Calculated properties

According to PBEsol, PrNi₅ (P6/mmm, #191) (biaxially strained by +2.4% in the (0001) plane, cell otherwise fixed) has an average nearest-neighbor distance of 2.489 Å, a shortest Pr–neighbor distance in the first coordination shell of 2.830 Å and a largest Pr–ligand distance in the first coordination shell of 3.141 Å.

According to mBEEF, PbSiAs₂ (I4̄2d, #122) has a density of states within about 0.2 eV of the Fermi energy of 0.030 states/eV per atom.

At the EAM (force field) level, Ti₅Mo₄Ni (P4/mmm, #123) shows a VRH shear modulus G of 75.08 GPa, a polycrystalline Young's modulus (Hill) of 194.9 GPa, an elastic stiffness coefficient c11 of 242.1 GPa, an elastic stiffness coefficient c12 of 125.9 GPa, an elastic stiffness coefficient c13 of 125.6 GPa and an elastic stiffness coefficient c33 of 214.0 GPa.

According to r2SCAN, KAsHf₂O₆ (Amm2, #38) (at a pressure of 9 GPa) has a me* of 1.17 m₀.